DFT results

Compound  System  Functional  Remark  Binding energy (positive if bound) relative to 2 separate atoms of interstitial F 8.6 Å into the In0.5Ga0.5As (Fermi level at the VBM of In0.5Ga0.5As) [eV]  Binding energy (positive if bound) relative to 2 separate atoms of interstitial F 8.6 Å into the In0.5Ga0.5As (Fermi level at mid-gap of In0.5Ga0.5As) [eV]  Binding energy (positive if bound) relative to 2 separate atoms of interstitial F 8.6 Å into the In0.5Ga0.5As (Fermi level at the CBM of In0.5Ga0.5As) [eV]
2 F at a regular As–As bond near the interface of Al$_2$O$_3$ on In$_{0.5}$Ga$_{0.5}$As(001) with an As-terminated surface  distance from interface 1 1.2 Å, within In$_{0.5}$Ga$_{0.5}$As, upper (001) face ending in As and adjoining Al$_2$O$_3$  r2SCAN  one site in one model; the passivant doesn't stay bonded at the defect; the defect moves or rebonds away from this site; includes a wider rearrangement of the stack; not checked against measurements  3.62  3.43  3.24